DFT results

When trigonal Cm$_{2}$SiI$_{2}$ (P$\bar{3}$m1) is calculated with r2SCAN+rVV10, the Cm-6d N(E$_{F}$) in states per eV per Cm atom is 0.16, the Cm-5f N(E$_{F}$) in states per eV per Cm atom is 0.010, the Si 3p partial density of states at the Fermi level per eV per Si atom is 0.15 and the I 5p partial density of states at the Fermi level per eV per I atom is 0.040.
When triclinic FeV(PO$_{4}$)$_{2}$F$_{2}$ (P$\bar{1}$) is calculated with DFT-HSE06, the calculated E$_{g}$ (direct) is 2.58 eV.
When tetragonal Pt$_{2}$CuIn (P4/mmm) is calculated with DFT-r2SCAN, the Pt 5d partial density of states at the Fermi level per eV per Pt atom is 0.22, the Cu 3d partial density of states at the Fermi level per eV per Cu atom is 0.12, the In 5s partial density of states at the Fermi level per eV per In atom is 0.087 and the In 5p partial density of states at the Fermi level per eV per In atom is 0.21.
When orthorhombic La$_{2}$CoIr (Amm2) is calculated with DFT-r2SCAN, the bulk elastic modulus is 58 GPa.
When monoclinic Ta$_{6}$W (C2/m) is calculated with DFT-r2SCAN, the Ta 5d partial density of states at the Fermi level per eV per Ta atom is 0.92 and the W 5d partial density of states at the Fermi level per eV per W atom is 0.64.
When Th2Ga (I4/mcm) is calculated with DFT-r2SCAN, the abs. cross section per particle volume (small sphere in water, 400–700 nm) is 11 μm²/μm³ and the abs. cross section per particle volume (small sphere in water, 700–1350 nm) is 2.8 μm²/μm³.
When monoclinic Tl$_{3}$Ac$_{2}$PuS$_{6}$ (C2/m) is calculated with r2SCAN+rVV10, the heat of formation is -1.65 eV per atom.
We ran r2SCAN+rVV10 on Mn2IrS6 (P-1) and found that its mean Bader basin volume V$_{Bader}$ of Mn is 8.8 Å³, its mean Bader basin volume V$_{Bader}$ of Ir is 14.8 Å³ and its mean Bader basin volume V$_{Bader}$ of S is 22.4 Å³.